{"compound": "the reaction RuOF4* → RuOF3* + F* on Ru(0001) precovered with 7.9 NH per nm²", "system": "1.02 nm² cell", "method": "r2SCAN+rVV10//rev-vdW-DF2", "remark": "the same calculation in rev-vdW-DF2 missed its lab check on clean surfaces' barriers; the barrier may be too high, as the path starts above the reactants' lowest state; the layer rearranges into a higher form than its reference, and a lower one may exist", "energy of the transition state relative to the gas-phase reactant [eV]": -4.27, "energy of the transition state less that on the clean surface, both relative to the gas [eV]": 0.83}
{"compound": "the reaction MoF6* → MoF5* + F* on Mo(321) precovered with 10.8 F per nm²", "system": "1.11 nm² cell", "method": "rev-vdW-DF2", "remark": "this method missed its lab check on clean surfaces' barriers; any barrier to entering the layer is left out", "energy of the transition state relative to the gas-phase reactant [eV]": -0.57}
{"compound": "CH3OH* → CH3O* + H* on Ir(111) precovered with 9.7 O/nm²", "system": "A = 1.03 nm²", "method": "r2SCAN+rVV10//rev-vdW-DF2", "remark": "the same calculation in rev-vdW-DF2 missed its lab check on clean surfaces' barriers; the barrier may be too high, as the path starts above the reactants' lowest state; the layer rearranges into a higher form than its reference, and a lower one may exist; the search may have missed a lower arrangement of the layer", "energy of the transition state relative to the gas-phase reactant [eV]": 0.61, "energy of the transition state less that on the clean surface, both relative to the gas [eV]": 0.74}
{"compound": "HCOOH* → COOH* + H* on Cp-precovered Rh(111) (1.3 Cp/nm²)", "system": "A = 1.57 nm²", "method": "optB88-vdW//rev-vdW-DF2", "remark": "the same calculation in rev-vdW-DF2 missed its lab check on clean surfaces' barriers; any barrier to entering the layer is left out", "energy of the transition state relative to the gas-phase reactant [eV]": -0.37}